Sc2TeSe in R3m was studied in vdW-DF3-opt2, where its mean density of states in a window of roughly ±0.4 eV centred on EF equals 0.498 states/eV per atom. Within GGA-PBEsol, the point defect Cl_Te (site 3 of 6) in Bi1 Sb3 Te6 in C2, No. 5 (1 out of 18) (remark: doubtful: the cells may differ in a second way, such as a distortion that only some of them made, so their differences needn't come from the stated change) is found to have a mean density of states in a window of roughly ±0.4 eV centred on EF of 0.535 states/eV per atom. The point defect V_As^× (4-fold site) in strontium palladium arsenide (Sr2Pd4As3) in C2, No. 5 (36-atom simulation cell) was studied in r²SCAN, where its mean density of states in a window of roughly ±0.4 eV centred on EF equals 0.427 states/eV per atom. Within TM, C5 Hf3 N1 Sc2 Y1 in P1, No. 1 is found to have a mean density of states in a window of roughly ±0.4 eV centred on EF of 0.390 states/eV per atom. The point defect V_Y^× in YRhAu2 intermetallic in P4/mmm, No. 123 (32-atom simulation cell) was studied in r2SCAN+SOC, where its mean density of states in a window of roughly ±0.4 eV centred on EF equals 0.345 states/eV per atom. Within GGA-PBEsol, Rh2Ir5Pt intermetallic in C222, No. 21 is found to have a mean density of states in a window of roughly ±0.4 eV centred on EF of 1.068 states/eV per atom, a G_VRH of 208.0 GPa, a Young's modulus (Voigt–Reuss–Hill average) of 521.8 GPa, a highest zone-center phonon frequency of the computed cell of 227.2 cm⁻¹, a RhPt3–RhIr3 mixing energy (I4/mmm endmembers as reference) of 13.29 meV/atom and a Poisson's ratio from the Hill-averaged bulk and shear moduli of 0.254. In substituting for Bi in Ga3Bi in P4mm (1 in 8) was studied in r2SCAN+SOC, where its mean density of states in a window of roughly ±0.4 eV centred on EF equals 0.398 states/eV per atom. The point defect Ga_In in Sr2Pt4Zn3In intermetallic in P-4m2, No. 115 (1 out of 4) was studied in r2SCAN+D3(BJ)-ATM, where its mean density of states in a window of roughly ±0.4 eV centred on EF equals 0.336 states/eV per atom. Within HSE, indium telluride (In2Te) in P-3m1, No. 164 (remark: doubtful) is found to have a mean density of states in a window of roughly ±0.4 eV centred on EF of 0.238 states/eV per atom. Within GGA-PBEsol, I substituting for Se in a sheet of VSe2 (4.17% I) (remark: doubtful: the moment doesn't fit the electron count, so bands are partly filled on this k-mesh) is found to have a mean density of states in a window of roughly ±0.4 eV centred on EF of 0.456 states/eV per atom, a spin polarization near the Fermi level of -17.48 %, a net spin magnetization integrated over the cell of 10.75 μB and a highest spin magnetic moment among all atomic sites of 0.835 μB. PdNi3Ga3Al intermetallic in R3, No. 146 was studied in BEEF-vdW, where its mean density of states in a window of roughly ±0.4 eV centred on EF equals 0.359 states/eV per atom. Within LDA, Ti2Co3Al3 intermetallic in P4mm, No. 99 is found to have a mean density of states in a window of roughly ±0.4 eV centred on EF of 0.655 states/eV per atom. Within HSE, lanthanum iridium phosphide (La3Ir4P4) in Immm, No. 71 is found to have a mean density of states in a window of roughly ±0.4 eV centred on EF of 0.254 states/eV per atom. tantalum vanadium carbide (Ta5VC3) in P3m1, No. 156 was studied in MS1, where its mean density of states in a window of roughly ±0.4 eV centred on EF equals 0.318 states/eV per atom. The point defect N_Se (next to 3 Mg and 3 Sc) in magnesium scandium selenide (MgScSe2) in P-3m1, No. 164 (1 out of 18) was studied in rMS-RPBEl, where its mean density of states in a window of roughly ±0.4 eV centred on EF equals 0.315 states/eV per atom. The point defect Ge_Al (next to 10 Al and 2 Ni) in NiAl3 intermetallic in Pmmm, No. 47 (1 out of 24) was studied in r²SCAN, where its mean density of states in a window of roughly ±0.4 eV centred on EF equals 0.363 states/eV per atom. Within r2SCAN+SOC, the point defect B_N in zirconium zinc nitride (Zr2ZnN) in P63/mmc, No. 194 (dopant: B, 5.56%) is found to have a mean density of states in a window of roughly ±0.4 eV centred on EF of 0.482 states/eV per atom. Within HSE, the point defect Mo_Ir^× in WMoRu4Ir2 intermetallic in Amm2, No. 38 (32-atom simulation cell) is found to have a mean density of states in a window of roughly ±0.4 eV centred on EF of 0.494 states/eV per atom. The point defect H_i^× in CaYPd6 intermetallic in P-6m2, No. 187 (24-atom simulation cell) was studied in optB88-vdW, where its mean density of states in a window of roughly ±0.4 eV centred on EF equals 0.649 states/eV per atom. The point defect Al_Ti^× in titanium aluminum nitride (Ti6Al2N) in P-3m1, No. 164 (27-atom simulation cell) was studied in N12, where its mean density of states in a window of roughly ±0.4 eV centred on EF equals 1.013 states/eV per atom. Al1 Cu2 In1 Pt2 Ti2 in P-4m2, No. 115 was studied in SG4, where its mean density of states in a window of roughly ±0.4 eV centred on EF equals 0.437 states/eV per atom. Within MS0, the point defect Cr_Fe (next to 4 Fe, 4 Mn and 4 Ni) in MnFe2Ni2 intermetallic in P4/mmm, No. 123 (dopant: Cr, 25%) is found to have a mean density of states in a window of roughly ±0.4 eV centred on EF of 0.717 states/eV per atom, a spin polarization near the Fermi level of -27.86 %, a net spin magnetization integrated over the cell of 18.45 μB and a highest spin magnetic moment among all atomic sites of 3.603 μB. Pb substituting for In in Pt8In2P in Cmmm (1 in 6) was studied in GGA-PBEsol, where its mean density of states in a window of roughly ±0.4 eV centred on EF equals 0.418 states/eV per atom. Within r²SCAN, a neutral H interstitial in HfRuPdGa in I-4m2 (32-atom cell) is found to have a mean density of states in a window of roughly ±0.4 eV centred on EF of 0.302 states/eV per atom. UReB3 in P63/mmc was studied in HISS, where its mean density of states in a window of roughly ±0.4 eV centred on EF equals 0.148 states/eV per atom. Within MS1, a neutral Cu vacancy (next to 10 Cu and 2 Si) in Cu7Si in Fm-3m (32-atom cell) is found to have a mean density of states in a window of roughly ±0.4 eV centred on EF of 0.286 states/eV per atom. Within GGA-PBEsol, ZrNbCo4 intermetallic in F-43m, No. 216 is found to have a mean density of states in a window of roughly ±0.4 eV centred on EF of 1.370 states/eV per atom, a spin polarization near the Fermi level of -7.57 % and a highest spin magnetic moment among all atomic sites of 0.267 μB. vanadium nickel platinum silicide (V2NiPt3Si6) in Fmm2, No. 42 was studied in GGA-PBEsol, where its mean density of states in a window of roughly ±0.4 eV centred on EF equals 0.638 states/eV per atom, its spin polarization near the Fermi level equals 40.07 %, its highest spin magnetic moment among all atomic sites equals 0.622 μB and its VNi2Si3–VPt2Si3 mixing energy (P-4m2 endmembers as reference) equals 9.287 meV/atom. CaPbCu2As2F2 in Imma was studied in PBEsol+U, where its mean density of states in a window of roughly ±0.4 eV centred on EF equals 0.376 states/eV per atom. The point defect Cu_Zn^× in Ti6CuZn intermetallic in P4/mmm, No. 123 (32-atom simulation cell) was studied in HISS, where its mean density of states in a window of roughly ±0.4 eV centred on EF equals 0.871 states/eV per atom. A neutral Ag vacancy in AgAu3Cu2Sn2 in Pm (32-atom cell) was studied in GGA-PBEsol, where its mean density of states in a window of roughly ±0.4 eV centred on EF equals 0.345 states/eV per atom. The point defect Au_Pt in Ru5Pt4 intermetallic in I4/mmm, No. 139 (1 out of 12) was studied in HSE, where its mean density of states in a window of roughly ±0.4 eV centred on EF equals 0.675 states/eV per atom.